Computed values

We ran PBEsol on the (010) facet of O1 Ti6 (space group #65) (8.1 Å thick film) and found that its surface energy is 2.74 J/m2.

When the (10-10) facet of ordered InP0.5Sb0.5 (space group #164) (6.9 Å thick film) is calculated with HSE06 (remark: doubtful), the density of states within about 0.2 eV of the Fermi level is 0.264 states/eV per atom.

When a neutral Sb-on-Co antisite in RhCo3Sb12 (space group R-3) (32-atom cell, from the pure elements) is calculated with r2SCAN (remark: doubtful), the formation energy is 3.91 eV.

When the (110) facet of zinc-blende InP (space group #216) (18.7 Å thick film) is calculated with r2SCAN, the electron affinity is 4.09 eV. As measured, it has an electron affinity of 4.38 eV (single crystal, (110) face, photoelectric threshold minus gap).

We ran optB86b-vdW on In1 La1 Pd1 Pt1 (space group #186) and found that its computed band gap is 0.00 eV.

We ran r2SCAN on the neutral P vacancy in P3 S1 Sc8 Te3 (space group #166) (30 atoms per supercell) and found that its density of states within about 0.4 eV of the Fermi level is 0.536 states/eV per atom.

We ran r2SCAN+SOC on Al5 Rh1 Ti1 (space group #123) and found that its density of states within about 0.4 eV of the Fermi level is 0.359 states/eV per atom.

When Cd1 Cu1 Y1 (space group #189) is calculated with r2SCAN, the computed band gap is 0.00 eV.

We ran r2SCAN on the (100) facet of Cl1 Mn1 O3 Sr2 (space group #129) (3.9 Å thick film) and found that its electron affinity is 3.97 eV.

We ran r2SCAN+rVV10 on the (11-20) facet of Cu1 F6 Ni1 (space group #148) (7.3 Å thick film) (remark: doubtful: it includes the strain energy of another functional's geometry) and found that its surface energy is 0.91 J/m2.

We ran BEEF-vdW on substitutional Ta on the Y site in O1 Sc4 Y1 (space group #63) (1 in every 4 substituted) and found that its density of states within about 0.4 eV of the Fermi level is 1.084 states/eV per atom.

When substitutional Bi on the S site (site 1 of 4) in Mo1 Nb2 S8 V1 (space group #44) (1 in every 16 substituted) is calculated with r2SCAN+D3(BJ), the density of states within about 0.4 eV of the Fermi level is 0.598 states/eV per atom.

When the (100) surface of Ag2H2F5 (space group Immm) (5.3 Å film) is calculated with HSE06, the density of states within about 0.2 eV of the Fermi level is 0.258 states/eV per atom.

We ran HSE06 on the (100) facet of Mg1 Pb4 S4 Se1 (space group #12) (11.8 Å thick film) and found that its mean distance to the nearest neighbour is 2.650 Å, its distance between the film's outermost nuclei is 10.14 Å and its shortest distance between two atoms is 2.443 Å.

When substitutional Ga on the Si site in wurtz-stannite Ag2CdSiS4 (1 in every 4 substituted) is calculated with PET-OMat-S (machine-learned potential), the substitution energy is 0.48 eV.

We ran SOGGA on the neutral Pt vacancy in Mo1 Ni2 Pt1 (space group #139) (32-atom supercell, referenced to the pure elements) and found that its formation energy is 2.72 eV.

We ran LDA on Nb3 V1 (space group #225) and found that its density of states within about 0.4 eV of the Fermi level is 1.541 states/eV per atom.

When the (100) surface of Ti2Pt3Zn (space group C2/m) (8.2 Å film) is calculated with r2SCAN+rVV10, the density of states within about 0.2 eV of the Fermi level is 0.524 states/eV per atom, the spin polarisation near the Fermi level is 20.27 % and the largest spin moment on one atom is 0.597 μB.

When substitutional La on the Ti site in C11b Ti2Pd (1 in every 18 substituted) is calculated with MS-PBEl (remark: doubtful: it includes the strain energy of another functional's geometry), the substitution energy is 1.83 eV.

We ran LDA on the (11-20) facet of Mn1 Sb1 Ti1 (space group #194) (6.7 Å thick film) (remark: doubtful) and found that its density of states within about 0.2 eV of the Fermi level is 0.960 states/eV per atom, its spin polarisation near the Fermi level is -28.59 % and its largest spin moment on one atom is 3.770 μB.

When Ge1 Ir1 Ta1 (space group #62) is calculated with PET-OMat-S (machine-learned potential), the bulk modulus is 229 GPa.

We ran MACE-MPA-0 (machine-learned potential) on substitutional C on the N site (next to 4 Al) in ordered Sc0.4Al0.6N (space group #44) (1 in every 25 substituted) and found that its substitution energy is 3.70 eV.

When substitutional Se on the O site (site 1 of 2) in hexagonal BaTiO3 (space group #194) (1 in every 18 substituted) is calculated with r2SCAN, the lattice constant a is 5.807 Å, the lattice constant c is 14.33 Å, the mean distance from the doped site to its 2 nearest neighbours is 2.627 Å and the change in volume per atom is 5.595 %.

We ran HISS on Au3 Y4 Zn1 (space group #123) and found that its computed band gap is 0.00 eV.

When ordered InP0.5As0.5 (space group #24) is calculated with r2SCAN0, the computed widest gap near the Fermi level is 1.787 eV and the computed gap between filled and empty levels is 1.787 eV.

We ran r2SCAN+D3(BJ)-ATM on C substituting for O in Zr6NO (space group R32) (1 in 4) and found that its density of states within about 0.4 eV of the Fermi level is 0.681 states/eV per atom.

When Br substituting for Se (site 2 of 2) in ScInSe2 (space group R3m) (1 in 14) is calculated with r2SCAN (remark: doubtful), the change in volume per atom is 4.546 %.

We ran r2SCAN on a neutral Cu interstitial in Al3 Cu2 Ni1 Y3 (space group #157) (27 atoms per supercell) and found that its largest shift of a host atom is 2.311 Å.

We ran LDA on Se3 Ti1 (space group #11) and found that its density of states within about 0.4 eV of the Fermi level is 0.226 states/eV per atom.

When the (0001) facet of Ir3 Rh1 (space group #194) (6.6 Å thick film) is calculated with MACE-MPA-0 (machine-learned potential), the surface energy is 2.31 J/m2.

When the (100) facet of ordered In0.4Ga0.6P0.8As0.2 (space group #44) (4.0 Å thick film) is calculated with PBEsol, the mean distance to the nearest neighbour is 2.367 Å, the distance between the film's outermost nuclei is 2.881 Å and the shortest distance between two atoms is 2.282 Å.

When the (010) facet of Al1 Na1 Se2 (space group #15) (13.2 Å thick film) is calculated with HSE06, the computed smallest direct gap is 3.751 eV.